Calculated properties

At the PBEsol level, Cd2TeSO8 (P-4m2) shows a cell parameter a of 6.128 Å, a lattice parameter c of 8.678 Å, a crystallographic density Dx of 2.611 g/cm3, a mean NN distance of 1.722 Å, a shortest center-to-vertex distance in the Cd coordination polyhedron of 2.111 Å and a maximum first-shell Cd–neighbour separation r_max of 2.133 Å.
At the PBEsol level, AgAlTe₄Zr (I4̄, No. 82) shows a reciprocal of the direction-averaged inverse hole effective mass of 0.524 mₑ.
Experimentally, O2Zr (phase not stated) has a band gap of 5.8 eV (gate oxide). According to HSE06, ferroelectric orthorhombic O₂Zr has a calculated Eg of 5.55 eV.
At the r²SCAN level, K₂S₆TaZr (Fm3̄m, No. 225) shows a bulk elastic modulus of 77 GPa.
According to AM05, AuIn₂ (Pnma, No. 62) (biaxially strained by -0.8% in the (100) plane) has a density of states within about 0.4 eV of the Fermi energy of 0.378 states/eV per atom.
According to MACE-MPA-0 (machine-learned potential), Ca2CdO3 (Immm) has a V/N of 13.9 Å³/atom.
According to WC, Al₆TaTi (C2/m, No. 12) has a calculated Eg of 0.00 eV.
According to PET-OMat-S (machine-learned potential), Cu2SiSe3 (Cm) (Imm2 order) has a V/N of 21.3 Å³/atom.
According to HSE06, KNaSr2Cl6 (R3) (+1.5% uniaxial strain along [11-20]) has a V/N of 31.8 Å³/atom.
According to HSE06, TiAg5 (Cmmm) has a net spin moment of 0.30 μB/atom.
According to MACE-MPA-0 (machine-learned potential), LuNO₂Zr (Imma, No. 74) (remark: without LO-TO splitting) has a highest phonon wavenumber at q = 0 (without LO–TO splitting) of 708 cm^-1.
According to PET-OMat-S (machine-learned potential), Co₂Ga₂Y (I4/mmm, No. 139) has a lowest Γ-point phonon frequency excluding acoustic modes (imaginary reported as negative) of 99.16 cm^-1.
According to r2SCAN+D3(BJ)-ATM, Na2Li4UO6 (P-3m1) (remark: doubtful) has a me* of 5.70 mₑ.
At the TASK level, Ag₂O₃SeSiSr (P1, No. 1) shows a reciprocal of the direction-averaged inverse hole effective mass of 0.996 mₑ.
According to EAM (force field), Al₄CoCuW₂ (R3̄m, No. 166) has a lowest Γ-point phonon frequency excluding acoustic modes (imaginary reported as negative) of 32.20 cm^-1.
At the AM05 level, Ag₃CdTi₄Zr₄ (I4mm, No. 107) shows a density of states within about 0.4 eV of the Fermi energy of 0.942 states/eV per atom.